DFT results

Formula, System, Theory, Remark, Result
bare Ru(0001), "bis(ethylcyclopentadienyl)ruthenium adsorbed on a full inhibitor layer of (dimethylamino)dimethyl(3,3,3-trifluoropropyl)silane (bound by SiMe2(C2H4CF3)(NMe2) → SiC7H15NF3* + ½ H2; 1.9 per nm²), less one molecule per cell,, 1.57 nm² cell", transition-state theory on optB88-vdW//r2SCAN+rVV10, not checked against measurements; with estimated vibrations, "E_a(molecular desorption, 250 °C) in the Arrhenius rate law 1.83 eV; log10 of the molecular desorption rate constant in s⁻¹ at 150 °C -3.4; log10 of the molecular desorption rate constant in s⁻¹ at 250 °C 0.8; log10 of the molecular desorption rate constant in s⁻¹ at 350 °C 3.6"
methylated amorphous SiO2 with 2.8 × 10¹⁴ Si-CH3/cm² and 1.4 × 10¹⁴ OH/cm² (SiOCH model), "reaction O-H* + Ru(tmm)(CO)3 → O-Ru(CO)3(tmm·H)* (Ru(tmm)(CO)3 = tricarbonyl(trimethylenemethane)ruthenium) at a full inhibitor layer of (3-aminopropyl)triethoxysilane (bound by APTES + H* → SiC7H18NO2* + C2H6O; 0.7 per nm²), lateral cell area: 1.45 nm²", r2SCAN+rVV10, one patch of a glass that a learned potential made; the slab may have a lower form, reacting H···C separation at the transition state 1.91 Å; reacting Ru···O separation at the transition state 2.73 Å; reacting O···H separation at the transition state 0.99 Å; reacting Ru···C separation at the transition state 3.14 Å
"W(110)-(2×1)-O (0.5 ML, threefold hollow sites)", "bis(ethylcyclopentadienyl)ruthenium adsorbed on a full inhibitor layer of butanethiol (bound by BuSH → C4H9S* + ½ H2; 5.3 per nm²), less one molecule per cell,, A = 1.70 nm², P = 10 Pa", transition-state theory on optB88-vdW//r2SCAN+rVV10, not checked against measurements; the reference layer relaxed to a lower form; with estimated vibrations, "log10 θ_mol,eq (fractional, non-reactive) at 250 °C -6.3"
bare TiN(100) surface, "reaction Ru(tmm)(CO)3 → Ru(tmm)(CO)2* + CO* (Ru(tmm)(CO)3 = tricarbonyl(trimethylenemethane)ruthenium) at a full inhibitor layer of dichlorodimethylsilane (bound by SiMe2Cl2 → SiC2H6Cl* + Cl*; 1.7 per nm²), less one molecule per cell,, lateral cell area: 1.78 nm²", optB88-vdW//r2SCAN+rVV10, not checked against measurements, "reaction energy with the products still adsorbed, referenced to the separated reactants -0.27 eV"
amorphous HfO2 with 6.7 OH/nm², "reaction O-H* + ZrCp(NMe2)3 → O-Zr(C5H5)(NMe2)2* + HNMe2 (ZrCp(NMe2)3 = (cyclopentadienyl)tris(dimethylamido)zirconium) at a full inhibitor layer of (dimethylamino)trimethylsilane (bound by SiMe3(NMe2) + H* → SiC3H9* + C2H7N; 2.5 per nm²), lateral cell area: 1.19 nm²", HSE06-D3(BJ)//r2SCAN+rVV10, "not checked against measurements; a surface atom is drawn up, over an unknown barrier; an unconfirmed saddle; one patch of a glass that a learned potential made", saddle-point energy relative to the isolated reactants 1.22 eV; activation energy from the adsorbed state 2.12 eV
"Cu (111), bare", "reaction Ru(PhEt)(Et-chd) → Ru(Et-chd)* + PhEt* (Ru(PhEt)(Et-chd) = (1-ethyl-1,4-cyclohexadiene)(ethylbenzene)ruthenium), lateral cell area: 1.48 nm²", r2SCAN+rVV10, the saddle may be that of another motion, smallest of the 6 scissile ruthenium–carbon bond distances at the transition state 2.15 Å; longest of the 6 scissile Ru–C bond lengths in the TS geometry 3.14 Å; minimum possible magnitude of the transition state's imaginary frequency 42 cm^-1